Calculated properties

scalar-relativistic r2SCAN gives an isolated pair of neutral Te and Lu atoms (lowest electronic state found) an E(next) − E(lowest) for the electron configurations found at R = 0.4 Å of 0.56 eV, an E(next) − E(lowest) for the electron configurations found at R = 0.6 Å of 0.61 eV, an E(next) − E(lowest) for the electron configurations found at R = 0.7 Å of 0.28 eV, an E(next) − E(lowest) for the electron configurations found at R = 0.8 Å of 0.91 eV, an E(next) − E(lowest) for the electron configurations found at R = 1 Å of 0.03 eV and an E(next) − E(lowest) for the electron configurations found at R = 1.2 Å of 0.88 eV.

scalar-relativistic r2SCAN predicts that an isolated system of one neutral gallium atom and one neutral molybdenum atom (lowest-lying electronic state obtained) has an E(next) − E(lowest) for the electron configurations found at R = 1 Å of 0.84 eV, an E(next) − E(lowest) for the electron configurations found at R = 1.2 Å of 0.34 eV, an E(next) − E(lowest) for the electron configurations found at R = 1.3 Å of 0.44 eV, an E(next) − E(lowest) for the electron configurations found at R = 1.8 Å of 0.25 eV, an E(next) − E(lowest) for the electron configurations found at R = 2 Å of 0.45 eV and an E(next) − E(lowest) for the electron configurations found at R = 2.2 Å of 0.39 eV.

scalar-relativistic r2SCAN gives an isolated system of one neutral iron atom and one neutral rubidium atom (lowest-lying electronic state obtained) an E(next) − E(lowest) for the electron configurations found at R = 0.35 Å of 0.47 eV, an E(next) − E(lowest) for the electron configurations found at R = 0.4 Å of 0.70 eV, an E(next) − E(lowest) for the electron configurations found at R = 0.5 Å of 0.65 eV, an E(next) − E(lowest) for the electron configurations found at R = 1 Å of 0.37 eV, an E(next) − E(lowest) for the electron configurations found at R = 1.1 Å of 0.11 eV and an E(next) − E(lowest) for the electron configurations found at R = 1.2 Å of 0.44 eV.

scalar-relativistic r2SCAN gives an isolated system of one neutral palladium atom and one neutral tungsten atom (lowest-lying electronic state obtained) an E(next) − E(lowest) for the electron configurations found at R = 0.45 Å of 0.29 eV, an E(next) − E(lowest) for the electron configurations found at R = 0.5 Å of 0.57 eV, an E(next) − E(lowest) for the electron configurations found at R = 0.6 Å of 0.83 eV, an E(next) − E(lowest) for the electron configurations found at R = 0.7 Å of 0.35 eV, an E(next) − E(lowest) for the electron configurations found at R = 0.8 Å of 0.28 eV and an E(next) − E(lowest) for the electron configurations found at R = 0.9 Å of 0.59 eV.

scalar-relativistic r2SCAN predicts that an isolated system of one neutral carbon atom and one neutral calcium atom (lowest-lying electronic state obtained) has an E(next) − E(lowest) for the electron configurations found at R = 0.125 Å of 0.21 eV, an E(next) − E(lowest) for the electron configurations found at R = 0.2 Å of 0.23 eV, an E(next) − E(lowest) for the electron configurations found at R = 0.25 Å of 0.23 eV, an E(next) − E(lowest) for the electron configurations found at R = 0.3 Å of 0.27 eV, an E(next) − E(lowest) for the electron configurations found at R = 0.35 Å of 0.58 eV and an E(next) − E(lowest) for the electron configurations found at R = 1.5 Å of 0.52 eV.

scalar-relativistic r2SCAN gives an isolated pair of neutral Sc and Ga atoms (lowest electronic state found) an E(next) − E(lowest) for the electron configurations found at R = 1.4 Å of 0.63 eV, an E(next) − E(lowest) for the electron configurations found at R = 1.5 Å of 0.48 eV, an E(next) − E(lowest) for the electron configurations found at R = 1.6 Å of 0.27 eV, an E(next) − E(lowest) for the electron configurations found at R = 1.8 Å of 0.22 eV, an E(next) − E(lowest) for the electron configurations found at R = 2 Å of 0.01 eV and an E(next) − E(lowest) for the electron configurations found at R = 2.2 Å of 0.08 eV.

scalar-relativistic r2SCAN predicts that an isolated system of one neutral silver atom and one neutral hafnium atom (lowest-lying electronic state obtained) has an E(next) − E(lowest) for the electron configurations found at R = 1.6 Å of 0.01 eV, an E(next) − E(lowest) for the electron configurations found at R = 1.8 Å of 0.10 eV, an E(next) − E(lowest) for the electron configurations found at R = 2 Å of 0.01 eV, an E(next) − E(lowest) for the electron configurations found at R = 2.2 Å of 0.01 eV and an E(next) − E(lowest) for the electron configurations found at R = 2.4 Å of 0.02 eV.

scalar-relativistic r2SCAN gives an isolated system of one neutral iridium atom and one neutral platinum atom (lowest-lying electronic state obtained) an E(next) − E(lowest) for the electron configurations found at R = 0.45 Å of 0.45 eV, an E(next) − E(lowest) for the electron configurations found at R = 0.5 Å of 0.49 eV, an E(next) − E(lowest) for the electron configurations found at R = 0.6 Å of 0.11 eV, an E(next) − E(lowest) for the electron configurations found at R = 0.7 Å of 0.14 eV, an E(next) − E(lowest) for the electron configurations found at R = 0.8 Å of 0.61 eV and an E(next) − E(lowest) for the electron configurations found at R = 1 Å of 0.95 eV.

scalar-relativistic r2SCAN predicts that an isolated system of one neutral silicon atom and one neutral cesium atom (lowest-lying electronic state obtained) has an E(next) − E(lowest) for the electron configurations found at R = 0.3 Å of 0.64 eV, an E(next) − E(lowest) for the electron configurations found at R = 0.4 Å of 0.75 eV, an E(next) − E(lowest) for the electron configurations found at R = 0.45 Å of 0.80 eV, an E(next) − E(lowest) for the electron configurations found at R = 0.5 Å of 0.39 eV, an E(next) − E(lowest) for the electron configurations found at R = 0.7 Å of 0.50 eV and an E(next) − E(lowest) for the electron configurations found at R = 0.8 Å of 0.03 eV.

scalar-relativistic r2SCAN predicts that an isolated system of one neutral oxygen atom and one neutral osmium atom (lowest-lying electronic state obtained) has an E(next) − E(lowest) for the electron configurations found at R = 0.4 Å of 0.61 eV, an E(next) − E(lowest) for the electron configurations found at R = 0.45 Å of 0.33 eV, an E(next) − E(lowest) for the electron configurations found at R = 0.5 Å of 0.22 eV, an E(next) − E(lowest) for the electron configurations found at R = 0.6 Å of 0.93 eV, an E(next) − E(lowest) for the electron configurations found at R = 0.7 Å of 0.59 eV and an E(next) − E(lowest) for the electron configurations found at R = 1.4 Å of 0.72 eV.

scalar-relativistic r2SCAN gives the Pt + Pt system (two neutral atoms in free space) (lowest-lying electronic state obtained) an E(next) − E(lowest) for the electron configurations found at R = 0.7 Å of 0.49 eV, an E(next) − E(lowest) for the electron configurations found at R = 0.8 Å of 0.21 eV, an E(next) − E(lowest) for the electron configurations found at R = 0.9 Å of 0.28 eV, an E(next) − E(lowest) for the electron configurations found at R = 1 Å of 0.82 eV, an E(next) − E(lowest) for the electron configurations found at R = 1.2 Å of 0.97 eV and an E(next) − E(lowest) for the electron configurations found at R = 1.3 Å of 0.17 eV.

scalar-relativistic r2SCAN gives an isolated pair of neutral Ti and Br atoms (lowest electronic state found) an E(next) − E(lowest) for the electron configurations found at R = 0.3 Å of 0.53 eV, an E(next) − E(lowest) for the electron configurations found at R = 0.35 Å of 0.46 eV, an E(next) − E(lowest) for the electron configurations found at R = 0.8 Å of 0.27 eV, an E(next) − E(lowest) for the electron configurations found at R = 0.9 Å of 0.21 eV, an E(next) − E(lowest) for the electron configurations found at R = 1 Å of 0.25 eV and an E(next) − E(lowest) for the electron configurations found at R = 1.1 Å of 0.09 eV.

scalar-relativistic r2SCAN gives an isolated pair of neutral B and C atoms (lowest electronic state found) an E(next) − E(lowest) for the electron configurations found at R = 0.9 Å of 0.49 eV, an E(next) − E(lowest) for the electron configurations found at R = 1 Å of 0.40 eV and an E(next) − E(lowest) for the electron configurations found at R = 1.2 Å of 0.49 eV.

scalar-relativistic r2SCAN gives an isolated system of one neutral helium atom and one neutral rhodium atom (lowest-lying electronic state obtained) an E(next) − E(lowest) for the electron configurations found at R = 0.45 Å of 0.98 eV, an E(next) − E(lowest) for the electron configurations found at R = 0.5 Å of 0.74 eV, an E(next) − E(lowest) for the electron configurations found at R = 0.6 Å of 0.40 eV, an E(next) − E(lowest) for the electron configurations found at R = 0.7 Å of 0.20 eV, an E(next) − E(lowest) for the electron configurations found at R = 0.8 Å of 0.11 eV and an E(next) − E(lowest) for the electron configurations found at R = 0.9 Å of 0.05 eV.

scalar-relativistic r2SCAN predicts that an isolated pair of neutral Se and Sr atoms (lowest electronic state found) has an E(next) − E(lowest) for the electron configurations found at R = 0.4 Å of 0.97 eV, an E(next) − E(lowest) for the electron configurations found at R = 0.6 Å of 0.73 eV, an E(next) − E(lowest) for the electron configurations found at R = 0.7 Å of 0.79 eV, an E(next) − E(lowest) for the electron configurations found at R = 0.8 Å of 0.73 eV, an E(next) − E(lowest) for the electron configurations found at R = 0.9 Å of 0.66 eV and an E(next) − E(lowest) for the electron configurations found at R = 1 Å of 0.40 eV.

scalar-relativistic r2SCAN predicts that an isolated system of one neutral zirconium atom and one neutral tin atom (lowest-lying electronic state obtained) has an E(next) − E(lowest) for the electron configurations found at R = 0.8 Å of 0.48 eV, an E(next) − E(lowest) for the electron configurations found at R = 0.9 Å of 0.43 eV, an E(next) − E(lowest) for the electron configurations found at R = 1 Å of 0.49 eV, an E(next) − E(lowest) for the electron configurations found at R = 1.1 Å of 0.78 eV, an E(next) − E(lowest) for the electron configurations found at R = 1.2 Å of 0.80 eV and an E(next) − E(lowest) for the electron configurations found at R = 1.3 Å of 0.75 eV.

scalar-relativistic r2SCAN gives an isolated system of one neutral sodium atom and one neutral sulfur atom (lowest-lying electronic state obtained) an E(next) − E(lowest) for the electron configurations found at R = 0.125 Å of 0.86 eV, an E(next) − E(lowest) for the electron configurations found at R = 0.15 Å of 0.22 eV, an E(next) − E(lowest) for the electron configurations found at R = 0.2 Å of 0.04 eV, an E(next) − E(lowest) for the electron configurations found at R = 0.25 Å of 0.17 eV, an E(next) − E(lowest) for the electron configurations found at R = 0.3 Å of 0.38 eV and an E(next) − E(lowest) for the electron configurations found at R = 0.35 Å of 0.22 eV.

scalar-relativistic r2SCAN predicts that an isolated system of one neutral tungsten atom and one neutral iridium atom (lowest-lying electronic state obtained) has an E(next) − E(lowest) for the electron configurations found at R = 0.45 Å of 0.80 eV, an E(next) − E(lowest) for the electron configurations found at R = 0.5 Å of 0.88 eV, an E(next) − E(lowest) for the electron configurations found at R = 0.6 Å of 0.31 eV, an E(next) − E(lowest) for the electron configurations found at R = 0.7 Å of 0.24 eV, an E(next) − E(lowest) for the electron configurations found at R = 0.8 Å of 0.39 eV and an E(next) − E(lowest) for the electron configurations found at R = 0.9 Å of 0.37 eV.

scalar-relativistic r2SCAN gives an isolated system of one neutral sodium atom and one neutral aluminum atom (lowest-lying electronic state obtained) an E(next) − E(lowest) for the electron configurations found at R = 2 Å of 0.01 eV, an E(next) − E(lowest) for the electron configurations found at R = 2.2 Å of 0.29 eV, an E(next) − E(lowest) for the electron configurations found at R = 2.4 Å of 0.51 eV and an E(next) − E(lowest) for the electron configurations found at R = 2.6 Å of 0.35 eV.

scalar-relativistic r2SCAN predicts that an isolated pair of neutral Mo and La atoms (lowest electronic state found) has an E(next) − E(lowest) for the electron configurations found at R = 1.2 Å of 0.82 eV, an E(next) − E(lowest) for the electron configurations found at R = 1.3 Å of 0.16 eV, an E(next) − E(lowest) for the electron configurations found at R = 1.4 Å of 0.76 eV, an E(next) − E(lowest) for the electron configurations found at R = 1.8 Å of 0.44 eV, an E(next) − E(lowest) for the electron configurations found at R = 2 Å of 0.30 eV and an E(next) − E(lowest) for the electron configurations found at R = 2.2 Å of 0.76 eV.

scalar-relativistic r2SCAN gives an isolated system of one neutral yttrium atom and one neutral gold atom (lowest-lying electronic state obtained) an E(next) − E(lowest) for the electron configurations found at R = 1.1 Å of 0.98 eV, an E(next) − E(lowest) for the electron configurations found at R = 1.2 Å of 0.76 eV, an E(next) − E(lowest) for the electron configurations found at R = 1.3 Å of 0.48 eV, an E(next) − E(lowest) for the electron configurations found at R = 1.4 Å of 0.18 eV, an E(next) − E(lowest) for the electron configurations found at R = 1.5 Å of 0.10 eV and an E(next) − E(lowest) for the electron configurations found at R = 1.6 Å of 0.36 eV.

scalar-relativistic r2SCAN gives an isolated system of one neutral titanium atom and one neutral barium atom (lowest-lying electronic state obtained) an E(next) − E(lowest) for the electron configurations found at R = 2 Å of 0.07 eV, an E(next) − E(lowest) for the electron configurations found at R = 2.2 Å of 0.12 eV, an E(next) − E(lowest) for the electron configurations found at R = 2.4 Å of 0.26 eV and an E(next) − E(lowest) for the electron configurations found at R = 2.6 Å of 0.34 eV.

scalar-relativistic r2SCAN gives an isolated pair of neutral Mg and Hg atoms (lowest electronic state found) an E(next) − E(lowest) for the electron configurations found at R = 1.3 Å of 0.38 eV, an E(next) − E(lowest) for the electron configurations found at R = 1.4 Å of 0.20 eV, an E(next) − E(lowest) for the electron configurations found at R = 1.5 Å of 0.04 eV, an E(next) − E(lowest) for the electron configurations found at R = 1.6 Å of 0.10 eV, an E(next) − E(lowest) for the electron configurations found at R = 1.8 Å of 0.37 eV and an E(next) − E(lowest) for the electron configurations found at R = 2 Å of 0.64 eV.

scalar-relativistic r2SCAN predicts that an isolated system of one neutral magnesium atom and one neutral germanium atom (lowest-lying electronic state obtained) has an E(next) − E(lowest) for the electron configurations found at R = 1.3 Å of 0.46 eV, an E(next) − E(lowest) for the electron configurations found at R = 1.4 Å of 0.19 eV, an E(next) − E(lowest) for the electron configurations found at R = 1.5 Å of 0.10 eV, an E(next) − E(lowest) for the electron configurations found at R = 1.6 Å of 0.40 eV and an E(next) − E(lowest) for the electron configurations found at R = 1.8 Å of 0.97 eV.